Simulation summary

| Crystal | Symmetry | Case | Method | Remark | Result | experiment |
|---|---|---|---|---|---|---|
| iron (Fe) | I4/mmm, no. 139 | - | DFT-PBE | - | N(E) within ~0.4 eV of E_F 1.269 states/eV per atom; largest atomic spin magnetic moment 1.571 μ_B | Fe (γ (fcc), Fm-3m): ordered moment 0.7 μB (for Fe, approximate, metastable γ-Fe at low temperature) |
| tungsten tin sulfide WSnS4 | Pmma, no. 51 | +1% uniaxial strain along [010], other dimensions held | PBE+D3(BJ) | doubtful | N(E) within ~0.4 eV of E_F 0.311 states/eV per atom | - |
| Pt2NiAg2Cu7 | Pmmm | - | DFT-r2SCAN | doubtful | N(E) within ~0.4 eV of E_F 0.433 states/eV per atom | - |
| iron nickel oxide Fe3Ni3O8 | Imm2, no. 44 | - | DFT (LDA) | doubtful | N(E) within ~0.4 eV of E_F 0.677 states/eV per atom; spin polarization around the Fermi energy -67.68 %; largest atomic spin magnetic moment 3.261 μ_B | - |
| TaW intermetallic | Pm-3m, no. 221 | - | DFT (LDA) | - | N(E) within ~0.4 eV of E_F 0.699 states/eV per atom | - |
| WMo intermetallic | I41/amd, no. 141 | - | WC | - | N(E) within ~0.4 eV of E_F 0.577 states/eV per atom | - |
| tungsten tin selenide WSnSe4 | Pmn21, no. 31 | - | DFT (LDA) | - | N(E) within ~0.4 eV of E_F 0.417 states/eV per atom | - |
| Si2CGe | P3m1, no. 156 | +0.75% uniaxial strain along [1-100] | rev-vdW-DF2 | - | N(E) within ~0.4 eV of E_F 0.222 states/eV per atom | - |
| HfNbIr2O8 | C2/m | -1% uniaxial strain along [001] | DFT-PBEsol | - | N(E) within ~0.4 eV of E_F 0.308 states/eV per atom; elastic strain energy 0.151 meV per atom; stress along the uniaxial loading direction (positive for tension) -0.621 GPa | - |
| zinc oxide Zn3O4 | Fd-3m, no. 227 | - | RPBE | - | N(E) within ~0.4 eV of E_F 0.869 states/eV per atom | - |
| cobalt platinum nickel silicide CoPt4Ni3Si8 | Pm, no. 6 | +0.8% uniaxial strain along [001] | DFT-PBE | - | N(E) within ~0.4 eV of E_F 0.280 states/eV per atom; elastic strain energy 0.463 meV per atom; stress along the uniaxial loading direction (positive for tension) 1.435 GPa | - |
| hafnium molybdenum nitride HfMo2N3 | P-3m1, no. 164 | - | DFT (LDA) | - | N(E) within ~0.4 eV of E_F 0.351 states/eV per atom | - |
| InB5N5Sb | P3m1, no. 156 | - | r2SCAN+rVV10 | - | N(E) within ~0.4 eV of E_F 0.181 states/eV per atom | - |
| Al3B5P8 | P3m1, no. 156 | - | PBE+D3 | - | N(E) within ~0.4 eV of E_F 0.282 states/eV per atom | - |
| niobium tungsten sulfide NbWS4 | P-3m1, no. 164 | - | PBE+D3(BJ) | doubtful | N(E) within ~0.4 eV of E_F 0.350 states/eV per atom | - |
| Ga3Te2S | P-3m1 | P-3m1 order with 33% unlike pairs | SCAN | - | N(E) within ~0.4 eV of E_F 0.395 states/eV per atom | - |
| tantalum niobium nitride TaNb2N3 | Pmn21, no. 31 | +1.6% biaxial strain in the (001) plane, other dimensions held | DFT-PBE | - | N(E) within ~0.4 eV of E_F 0.101 states/eV per atom; elastic strain energy 13.49 meV per atom; half-trace of the in-plane stress tensor (compression negative) 12.13 GPa | - |
| tantalum niobium phosphide TaNb5P6 | Imm2, no. 44 | -1.2% biaxial strain in the (010) plane | DFT (LDA) | - | N(E) within ~0.4 eV of E_F 0.255 states/eV per atom | - |
| PtNi2GeSi2 | Pmm2, no. 25 | - | DFT-r2SCAN | - | N(E) within ~0.4 eV of E_F 0.249 states/eV per atom | - |
| TiMo2SnSe8 | C2/m | -3% uniaxial strain along [001] | GFN1-xTB (tight binding) | doubtful: it relaxed to a cell whose proportions differ from the given one's by over 8% | N(E) within ~0.4 eV of E_F 0.842 states/eV per atom; elastic strain energy 2.496 meV per atom; stress along the uniaxial loading direction (positive for tension) -1.283 GPa | - |
| PdPtGeSi | Pm, no. 6 | -3.6% uniaxial strain along [001] | DFT (LDA) | - | N(E) within ~0.4 eV of E_F 0.281 states/eV per atom | - |
| V2Mo2SSe7 | P3m1, no. 156 | on the lattice of Nb2Mo2SSe7 | rev-vdW-DF2 | - | N(E) within ~0.4 eV of E_F 0.299 states/eV per atom; spin polarization around the Fermi energy -19.50 %; largest atomic spin magnetic moment 0.899 μ_B | - |
| WCuAl10 intermetallic | R-3, no. 148 | - | DFT-PBE | - | N(E) within ~0.4 eV of E_F 0.482 states/eV per atom | - |
| molybdenum carbide Mo6C5 | C2/m, no. 12 | +1.6% biaxial strain in the (001) plane, other dimensions held | PW91 | - | N(E) within ~0.4 eV of E_F 0.613 states/eV per atom | - |